{"compound": "the reaction CH2CHCH2* → CH2CHCH* + H* on Ni-terminated δ-Ni2Si(100) (axes b < a < c) precovered with 5.7 SiCl per nm²", "system": "1.05 nm² cell", "method": "r²SCAN+rVV10//rev-vdW-DF2", "remark": "not checked against measurements; the layer rearranges into a higher form than its reference, and a lower one may exist", "reaction energy relative to isolated adsorbed species, without coadsorbate interactions [eV]": 0.44}
{"compound": "the reaction SiHF2* → SiF2* + H* on Ir(100)", "method": "r²SCAN+rVV10//rev-vdW-DF2", "remark": "not checked against measurements", "reaction energy relative to isolated adsorbed species, without coadsorbate interactions [eV]": -1.44}
{"compound": "the reaction MoO2Br2* + SiI3* → MoO2Br* + SiBrI3* on Si-terminated Mo5Si3(110)", "method": "r²SCAN+rVV10//rev-vdW-DF2", "remark": "this method puts whole depositions too far uphill", "reaction energy relative to isolated adsorbed species, without coadsorbate interactions [eV]": -0.40}
{"compound": "fluorine-assisted abstraction CH3OH* + F* → CH3O* + HF* on Mo(321) precovered with 10.8 F per nm²", "system": "1.11 nm² cell", "method": "r²SCAN+rVV10//rev-vdW-DF2", "remark": "not checked against measurements", "reaction energy relative to isolated adsorbed species, without coadsorbate interactions [eV]": -0.13}
{"compound": "α-AlF3(11-20)", "system": "ligand transfer F* + SiHCl(CH3)2 → Cl* + SiHF(CH3)2, which hands Cl to a top Al atom (originally bonded to 5 F), 1.39 nm² cell", "method": "HSE06-D3(BJ)//r²SCAN+rVV10", "remark": "not checked against measurements; the ligand ends on another atom", "reaction energy ΔE = E(separated products) − E(separated reactants) [eV]": -0.12, "product desorption energy [eV]": 0.56}
{"compound": "decomposition of surface-bound CCHCH2CHCCHCO to surface-bound CCHCH2CHCCHC and oxygen adatom on Pt(111)", "method": "optB88-vdW//rev-vdW-DF2", "remark": "not checked against measurements", "reaction energy relative to isolated adsorbed species, without coadsorbate interactions [eV]": 1.26}
{"compound": "a-InGaZnO4", "system": "reaction Ga-O + CH3OH → Ga-OCH3 + H-O of one molecule with one Ga-O bond, at one 1.84 Å bond picked for a low transition state, with the attacked Ga bonded to 4 O, and the leaving O to 3 Ga at angles of 114° and 152° to the bond", "method": "PBE0-D3(BJ) on r²SCAN+rVV10 geometries", "remark": "the same calculation in r2SCAN+rVV10 missed its lab check on reaction energies; a learned potential made the glass; other bonds change too; the search is unsure in glasses with a metal; the attacked bond doesn't fully break", "ΔE_rxn (vs. free molecule + empty glass, negative = favourable) [eV]": 0.65}
{"compound": "bond scission in adsorbed CH3CH(CH2)NCHCH yielding CH3C(CH2)NCHCH* + H* on the Ni/Si termination of NiSi(010) (Miller indices for b < a < c)", "method": "r²SCAN+rVV10//rev-vdW-DF2", "remark": "not checked against measurements", "reaction energy relative to isolated adsorbed species, without coadsorbate interactions [eV]": 0.21}
{"compound": "the reaction CH2CCHNCH* → CH2CCHN* + CH* on Al/Cu-terminated θ-CuAl2(101)", "method": "optB88-vdW//rev-vdW-DF2", "remark": "not checked against measurements; the surface itself rearranges", "reaction energy relative to isolated adsorbed species, without coadsorbate interactions [eV]": -0.39}
{"compound": "the reaction Hf(MeCp)(CH3)* → Hf(MeCp)* + CH3* on Si-terminated HfSi(210) (axes b < c < a)", "method": "optB88-vdW//rev-vdW-DF2", "remark": "this method puts whole depositions too far uphill", "reaction energy relative to isolated adsorbed species, without coadsorbate interactions [eV]": 1.05}
{"compound": "fluorine-terminated bixbyite-type In2O3(111) with a F surface density of 3.4 nm⁻²", "system": "ligand transfer F* + HCOOH → HCOO* + HF, which hands HCOO to a top In atom (originally bonded to 3 O and 3 F), 1.78 nm² cell", "method": "RPBE//r²SCAN+rVV10", "remark": "not checked against measurements; the ligand ends on another atom", "reaction energy ΔE = E(separated products) − E(separated reactants) [eV]": -0.03}
{"compound": "InF3(01-12)", "system": "ligand transfer F* + Zn(CH3)2 → CH3* + ZnF(CH3), which hands CH3 to a top In atom (originally bonded to 6 F), 1.17 nm² cell", "method": "HSE06-D3(BJ)//r²SCAN+rVV10", "remark": "not checked against measurements; the product has a lower form", "reaction energy ΔE = E(separated products) − E(separated reactants) [eV]": 0.78, "product desorption energy [eV]": 2.06}
{"compound": "reaction Hf(cyclo[CCHCHCHCH])Cp(NH)* → Hf(cyclo[CCHCHCHCH])(Cp)* + NH* on Hf/N-terminated HfN(100)", "method": "rev-vdW-DF2", "remark": "this method puts whole depositions too far uphill", "reaction energy relative to isolated adsorbed species, without coadsorbate interactions [eV]": 1.93}
{"compound": "reaction Ru(Me-amd)2* → Ru(CH3NC(CH3)NCH2)(Me-amd)* + H* on Ru(10-15)", "system": "Me-amd: N,N'-dimethylacetamidinate", "method": "rev-vdW-DF2", "remark": "this method puts whole depositions too far uphill", "reaction energy relative to isolated adsorbed species, without coadsorbate interactions [eV]": -0.16}
{"compound": "HfF4 surface with (100) orientation", "system": "ligand transfer F* + SiBr4 → Br* + SiFBr3, which hands Br to a top Hf atom (originally bonded to 6 F), 1.52 nm² cell", "method": "HSE06-D3(BJ)//r²SCAN+rVV10", "remark": "not checked against measurements; the product has a lower form", "reaction energy ΔE = E(separated products) − E(separated reactants) [eV]": 0.09, "product desorption energy [eV]": 0.81}
{"compound": "otherwise clean Si(001)-2×1 under −1.5% in-plane strain", "system": "reaction SiH2Cl* → SiH2* + Cl* (decomposition of an adsorbed fragment; the group's Cl moves to a surface Si atom that is three or more bonds from its site, and its Si atom bonds to a surface Si atom that is two bonds from its site) at the two atoms of one dimer (Si-SiH2Cl and Si-Cl), 2.29 nm² cell", "method": "RPBE//r²SCAN+rVV10", "remark": "not checked against measurements; a state with two lone dangling bonds may have a lower, spin-polarized form; the reference surface relaxed to a lower form", "reaction energy (negative = exothermic) [eV]": -0.19}
{"compound": "the reaction SiH3CH3* → CH3* + SiH3* on Si-terminated NbSi2(10-12) precovered with 16.3 F per nm²", "system": "1.53 nm² cell", "method": "optB88-vdW//rev-vdW-DF2", "remark": "not checked against measurements; the surface itself rearranges; it may split as it lands; the layer rearranges into a higher form than its reference, and a lower one may exist; the layer has a lower arrangement that the search missed; may include a further rebuilding of the surface", "reaction energy relative to isolated adsorbed species, without coadsorbate interactions [eV]": 0.75}
{"compound": "decomposition of surface-bound CHCCHCHO to surface-bound CHCHCCH and oxygen adatom on Rh(100)", "method": "rev-vdW-DF2", "remark": "not checked against measurements", "reaction energy relative to isolated adsorbed species, without coadsorbate interactions [eV]": -0.06}
{"compound": "Si3N4 (amorphous, surface F: 4.3 nm⁻², surface NH: 4.3 nm⁻²)", "system": "etch step F2(g) → F (on a further H) + F (on a further Si), with the surface's N-Si and Si-N and N-H and Si-N parted, which frees HF, with the surface's N-Si, N-Si and N-N formed (the first reaction of F2 near the Si-N back bond (to *NH) of (*N)2(*NH)SiF), at a site with one Si that starts bonded to F at 1.59, N at 1.69, N at 1.80 and N at 1.84 Å, 1.16 nm² cell", "method": "RPBE//r²SCAN+rVV10", "remark": "not checked against measurements; its edge-sharing tetrahedra may be unusually reactive; one patch of a glass that a learned potential made; one site of one small amorphous model; other bonds change too; the surface is metastable, as it has a lower form", "ΔE_rxn from isolated reactants to product [eV]": -3.48}
{"compound": "hydroxylated α-Al2O3(0001) with 15.3 bridging OH/nm²", "system": "reaction O-H* + O-SiH3* → (O)2SiH2* + H2 (later ligand exchange; following O-H* + SiH3(NiPr2) → O-SiH3* + HNiPr2; the grafted Si is bonded to one O of the surface), 1.37 nm² cell", "method": "rev-vdW-DF2//r²SCAN+rVV10", "remark": "not checked against measurements", "ΔE_rxn (separated products, best site found) [eV]": -0.34}
{"compound": "the reaction TaH2(NH2)Cp2* → TaH(NH2)Cp2* + H* on N-terminated ε-TaN(10-11)", "method": "rev-vdW-DF2", "remark": "this method puts whole depositions too far uphill; an adsorbate's ring lies on the surface, and has nearly left its metal", "reaction energy relative to isolated adsorbed species, without coadsorbate interactions [eV]": -0.67}
{"compound": "amorphous As2Se3", "system": "reaction As-Se + HCl → As-Cl + H-Se of one molecule with one As-Se bond, at one 2.42 Å bond picked as typical, with the attacked As bonded to 3 Se, and the leaving Se to 2 As at an angle of 100° to the bond", "method": "rev-vdW-DF2 on r²SCAN+rVV10 geometries", "remark": "the same calculation in r2SCAN+rVV10 missed its lab check on reaction energies; a learned potential made the glass", "ΔE_rxn (vs. free molecule + empty glass, negative = favourable) [eV]": 0.28}
{"compound": "loss of one O atom from adsorbed HCO to the Si/Ti-terminated Ti5Si3(0001) surface, leaving CH* and O*", "method": "RPBE//rev-vdW-DF2", "remark": "not checked against measurements; the program warned about an electronic state; an adsorbed atom has sunk below the surface", "reaction energy relative to isolated adsorbed species, without coadsorbate interactions [eV]": -2.16}
{"compound": "reaction Co(acac)2* → Co(acac)* + acac* on Co/Si-terminated CoSi2(110)", "system": "acac: acetylacetonate", "method": "r²SCAN+rVV10//rev-vdW-DF2", "remark": "this method puts whole depositions too far uphill; may be bound too weakly, as this method favours another spin", "reaction energy relative to isolated adsorbed species, without coadsorbate interactions [eV]": -1.48}
{"compound": "hydroxylated m-ZrO2(-111) with 4.5 bridging OH per nm²", "system": "reaction O-H* + ZnEt2 → O-ZnEt* + C2H6 (first ligand exchange), 1.33 nm² cell", "method": "HSE06-D3(BJ)//r²SCAN+rVV10", "remark": "not checked against measurements", "reaction energy after byproduct desorption, relative to the separated reactants [eV]": -1.34, "reaction energy at the best site found, after byproduct desorption and relative to the separated reactants [eV]": -1.82, "reaction energy from isolated reactants to adsorbed products (before desorption) [eV]": -1.64, "desorption energy of the gas-phase product [eV]": 0.30}
{"compound": "elementary step H2* → 2 H* on the Al/Sc-terminated (111) surface of Al3Sc bearing 6.0 preadsorbed I per nm²", "system": "1.16 nm² cell", "method": "optB88-vdW//rev-vdW-DF2", "remark": "not checked against measurements", "reaction energy relative to isolated adsorbed species, without coadsorbate interactions [eV]": -0.54}
{"compound": "reaction Al(CH3)2Cl* + CuCl* → Al(CH3)2Cl2* + Cu* on Al/Cu-terminated η2-CuAl(001) (axes b < c < a)", "method": "r²SCAN+rVV10//rev-vdW-DF2", "remark": "this method puts whole depositions too far uphill", "reaction energy relative to isolated adsorbed species, without coadsorbate interactions [eV]": 0.70}
{"compound": "reaction SiBrCl2* → SiBrCl* + Cl* on Si-terminated ZrSi2(021) (axes c < a < b)", "method": "r²SCAN+rVV10//rev-vdW-DF2", "remark": "not checked against measurements", "reaction energy relative to isolated adsorbed species, without coadsorbate interactions [eV]": -0.75}
{"compound": "the reaction Al(dmap)Cl2* → Al(dmap)Cl* + Cl* on Al-terminated NiAl(100)", "system": "dmap: 1-dimethylamino-2-propoxide", "method": "rev-vdW-DF2", "remark": "this method puts whole depositions too far uphill", "reaction energy relative to isolated adsorbed species, without coadsorbate interactions [eV]": -0.16}
{"compound": "otherwise clean GaN(10-10)", "system": "reaction CH3* + H* → CH4(g) (recombinative desorption) at two bonded surface atoms (In-CH3 and N-H), 1.32 nm² cell", "method": "ωB97M-V//r²SCAN+rVV10", "remark": "not checked against measurements", "overall reaction energy, products separated [eV]": 2.08, "ΔE_rxn (adsorbed products, before desorption) [eV]": 1.74, "desorption energy of the gaseous product [eV]": 0.34}
{"compound": "otherwise hydrogen-terminated 4H-SiC(000-1) surface with steps one bilayer high", "system": "reaction SiH2Cl* + H* → SiH2* + HCl(g) (elimination from an adsorbed fragment; the group's Cl leaves with the other site's H, and its Si atom bonds to that site) at an atom of a step's edge and a top atom bonded to it (Si-SiH2Cl and C-H), 2.62 nm² cell", "method": "ωB97M-V//r²SCAN+rVV10", "remark": "not checked against measurements", "overall reaction energy, products separated [eV]": 3.08, "ΔE_rxn (adsorbed products, before desorption) [eV]": 2.81, "desorption energy of the gaseous product [eV]": 0.27}
{"compound": "a-ZnSnO3", "system": "reaction Sn-O + NH3 → Sn-NH2 + H-O of one molecule with one Sn-O bond, at one 2.04 Å bond picked as typical, with the attacked Sn bonded to 6 O, and the leaving O to 2 Sn and 1 Zn at angles of 127° and 128° to the bond", "method": "r²SCAN on r²SCAN+rVV10 geometries", "remark": "the same calculation in r2SCAN+rVV10 missed its lab check on reaction energies; a learned potential made the glass; other bonds change too; the search is unsure in glasses with a metal; includes a lasting rearrangement of the glass", "ΔE_rxn (vs. free molecule + empty glass, negative = favourable) [eV]": 1.34}